PBEsol gives MgMoN2 in P63/mmc (at 3 GPa) a shear modulus (Hill average) of 205.3 GPa, a Young's modulus (Hill average) of 493.6 GPa, an elastic constant C11 of 586.9 GPa, an elastic constant C12 of 176.0 GPa and an elastic constant C13 of 103.9 GPa. r²SCAN gives Ga₅AlN₂P₄ in P3m1, no. 156 (+1.6% biaxial strain parallel to (112̄0)) an energy relative to the unstrained cell of 5.453 meV/atom and a mean in-plane stress, positive in tension of 3.143 GPa. r2SCAN+D4 predicts that Cs2SrI3Cl in Immm (remark: without LO-TO splitting) has a highest zone-center phonon frequency of 252 cm-1. optB86b-vdW predicts that Pb6S2Te3Se in Amm2 has a volume of 31.0 Å³/atom. rVV10 predicts that InAs (indium arsenide) in P4/nmm, no. 129 (remark: doubtful) has a density of states within about 0.2 eV of the Fermi level of 0.249 states/eV per atom and a mean Fermi velocity of 4.462 10⁵ m/s. rVV10 predicts that Hf₂TiSe₆ in R3̄, no. 148 (+1.5% biaxial strain parallel to (0001)) has a volume of 25.2 Å³/atom. LDA predicts that CsLi2TeBr in I4mm (remark: doubtful) has a mean electron effective mass of 0.34 m_e. r²SCAN gives IrCoCuAl in F4̄3m, no. 216 a formation energy of -0.28 eV/atom. r2SCAN+rVV10 predicts that Co₃Cd₂B₂ in Cmmm, no. 65 has a density of states within about 0.2 eV of the Fermi level of 0.286 states/eV per atom, a spin polarisation near the Fermi level of -18.24 % and a largest spin moment on one atom of 1.882 μB. PET-OMAD-S (machine-learned potential) predicts that alpha-titanium (+0.5% biaxial strain parallel to (101̄0)) has an energy relative to the unstrained cell of 0.391 meV/atom and a mean in-plane stress, positive in tension of 0.846 GPa. PET-OMAD-S (machine-learned potential) gives MgNb₂B₆ in P6/mmm, no. 191 (remark: without LO-TO splitting) a highest zone-center phonon frequency of 823 cm-1. PBEsol predicts that Sc3ZrSn2 in P-4m2 has a formation energy of -0.60 eV/atom. optPBE-vdW gives beta-sodium azide (initial structure: R3m) a volume of 14.7 Å³/atom. optB86b-vdW gives HgSnBiAs in I2₁2₁2₁, no. 24 (remark: doubtful: it includes the strain energy of another functional's geometry) a formation energy of 0.13 eV/atom. HSE06 predicts that La₆Cu₃Ni in Amm2, no. 38 (under uniaxial strain of +1% in the [010] direction) has a calculated band gap of 0.00 eV. r2SCAN+rVV10 predicts that TiNbMoZn in P4mm, no. 99 (under uniaxial strain of -3% in the [001] direction, other dimensions fixed) has a calculated band gap of 0.00 eV.